Simulation summary

We ran r2SCAN meta-GGA on Al₂IrLa₈ (C2/m) and found that its volume-normalised absorption cross-section of a small spherical particle in water over 400–700 nm is 15 μm²/μm³ and its volume-normalised absorption cross-section of a small spherical particle in water over 700–1350 nm is 4.1 μm²/μm³.
When In₂PdMg₃ (Cmmm) is calculated with r2SCAN meta-GGA, the volume-normalised absorption cross-section of a small spherical particle in water over 400–700 nm is 12 μm²/μm³ and the volume-normalised absorption cross-section of a small spherical particle in water over 700–1350 nm is 1.7 μm²/μm³.
When Pt₂HfY₂ (P4/mbm) is calculated with r2SCAN meta-GGA, the volume-normalised absorption cross-section of a small spherical particle in water over 400–700 nm is 19 μm²/μm³ and the volume-normalised absorption cross-section of a small spherical particle in water over 700–1350 nm is 5.6 μm²/μm³.
When Bi₂RhBa (Cmcm) is calculated with r²SCAN+rVV10, the volume-normalised absorption cross-section of a small spherical particle in water over 400–700 nm is 21 μm²/μm³ and the volume-normalised absorption cross-section of a small spherical particle in water over 700–1350 nm is 8.3 μm²/μm³.
We ran r2SCAN meta-GGA on SnIn₂Zn (P4/mmm) and found that its volume-normalised absorption cross-section of a small spherical particle in water over 400–700 nm is 3.8 μm²/μm³ and its volume-normalised absorption cross-section of a small spherical particle in water over 700–1350 nm is 1.2 μm²/μm³.
We ran r2SCAN meta-GGA on IrPd2Ga2 (Cmmm) and found that its volume-normalised absorption cross-section of a small spherical particle in water over 400–700 nm is 18 μm²/μm³ and its volume-normalised absorption cross-section of a small spherical particle in water over 700–1350 nm is 6.8 μm²/μm³.
We ran r2SCAN meta-GGA on Zn₃RuLa (P2₁/m) and found that its volume-normalised absorption cross-section of a small spherical particle in water over 400–700 nm is 13 μm²/μm³ and its volume-normalised absorption cross-section of a small spherical particle in water over 700–1350 nm is 4.6 μm²/μm³.
When Sn₄Pd₃MgLa₂ (P-4m2) is calculated with r2SCAN meta-GGA, the volume-normalised absorption cross-section of a small spherical particle in water over 400–700 nm is 20 μm²/μm³ and the volume-normalised absorption cross-section of a small spherical particle in water over 700–1350 nm is 7.8 μm²/μm³.
When Mg₂₃Ce₆Sb (Fm-3m) is calculated with r2SCAN meta-GGA, the volume-normalised absorption cross-section of a small spherical particle in water over 400–700 nm is 18 μm²/μm³ and the volume-normalised absorption cross-section of a small spherical particle in water over 700–1350 nm is 4.9 μm²/μm³.
We ran r2SCAN meta-GGA on Cu2Au6Al (C2/m) and found that its volume-normalised absorption cross-section of a small spherical particle in water over 400–700 nm is 26 μm²/μm³ and its volume-normalised absorption cross-section of a small spherical particle in water over 700–1350 nm is 1.7 μm²/μm³.
When Sn₂Cu₂Ca₃P₄ (P-3m1) is calculated with r²SCAN+rVV10, the volume-normalised absorption cross-section of a small spherical particle in water over 400–700 nm is 6.0 μm²/μm³ and the volume-normalised absorption cross-section of a small spherical particle in water over 700–1350 nm is 0.45 μm²/μm³.
We ran r2SCAN meta-GGA on Ni₂GeP (Pnma) and found that its volume-normalised absorption cross-section of a small spherical particle in water over 400–700 nm is 16 μm²/μm³ and its volume-normalised absorption cross-section of a small spherical particle in water over 700–1350 nm is 4.1 μm²/μm³.
We ran r2SCAN meta-GGA on Ga₂Au₂HfLa (P-6m2) and found that its volume-normalised absorption cross-section of a small spherical particle in water over 400–700 nm is 15 μm²/μm³ and its volume-normalised absorption cross-section of a small spherical particle in water over 700–1350 nm is 5.6 μm²/μm³.
We ran r2SCAN meta-GGA on AuCo₂Si₄ (R-3m) and found that its volume-normalised absorption cross-section of a small spherical particle in water over 400–700 nm is 17 μm²/μm³ and its volume-normalised absorption cross-section of a small spherical particle in water over 700–1350 nm is 5.5 μm²/μm³.
When PdLaP (P6₃/mmc) is calculated with r2SCAN meta-GGA, the volume-normalised absorption cross-section of a small spherical particle in water over 400–700 nm is 13 μm²/μm³ and the volume-normalised absorption cross-section of a small spherical particle in water over 700–1350 nm is 1.8 μm²/μm³.
When Am₂PbO₂ (I4/mmm) is calculated with r2SCAN meta-GGA, the volume-normalised absorption cross-section of a small spherical particle in water over 400–700 nm is 36 μm²/μm³ and the volume-normalised absorption cross-section of a small spherical particle in water over 700–1350 nm is 8.5 μm²/μm³.
When Cu₃RhMg₄ (P4/mmm) is calculated with r2SCAN meta-GGA, the volume-normalised absorption cross-section of a small spherical particle in water over 400–700 nm is 20 μm²/μm³ and the volume-normalised absorption cross-section of a small spherical particle in water over 700–1350 nm is 3.1 μm²/μm³.
When Zr₄MgC₃ (R-3m) is calculated with r2SCAN meta-GGA, the volume-normalised absorption cross-section of a small spherical particle in water over 400–700 nm is 15 μm²/μm³ and the volume-normalised absorption cross-section of a small spherical particle in water over 700–1350 nm is 6.0 μm²/μm³.
We ran r2SCAN meta-GGA on Ga₃In₂Zn (Cm) and found that its volume-normalised absorption cross-section of a small spherical particle in water over 400–700 nm is 4.1 μm²/μm³ and its volume-normalised absorption cross-section of a small spherical particle in water over 700–1350 nm is 1.3 μm²/μm³.
When GaPt₂Mg₃Ca₂ (Cm) is calculated with r2SCAN meta-GGA, the volume-normalised absorption cross-section of a small spherical particle in water over 400–700 nm is 27 μm²/μm³ and the volume-normalised absorption cross-section of a small spherical particle in water over 700–1350 nm is 5.2 μm²/μm³.
We ran r2SCAN meta-GGA on Ga₈Ag₃Mg₂ (C2/m) and found that its volume-normalised absorption cross-section of a small spherical particle in water over 400–700 nm is 8.9 μm²/μm³ and its volume-normalised absorption cross-section of a small spherical particle in water over 700–1350 nm is 2.6 μm²/μm³.
When Ti3AsN (Cmcm) is calculated with r2SCAN meta-GGA, the volume-normalised absorption cross-section of a small spherical particle in water over 400–700 nm is 17 μm²/μm³ and the volume-normalised absorption cross-section of a small spherical particle in water over 700–1350 nm is 4.6 μm²/μm³.
We ran r2SCAN meta-GGA on ScPtGa2 (Cmcm) and found that its volume-normalised absorption cross-section of a small spherical particle in water over 400–700 nm is 15 μm²/μm³ and its volume-normalised absorption cross-section of a small spherical particle in water over 700–1350 nm is 5.4 μm²/μm³.
We ran r2SCAN meta-GGA on Al₁₀Pd₂La (Fmmm) and found that its volume-normalised absorption cross-section of a small spherical particle in water over 400–700 nm is 10 μm²/μm³ and its volume-normalised absorption cross-section of a small spherical particle in water over 700–1350 nm is 2.7 μm²/μm³.